Simulation summary

We ran r2SCAN+rVV10 on NbRu5CuAl5 (I-4m2) and found that its V/N is 13.6 Å^3/atom.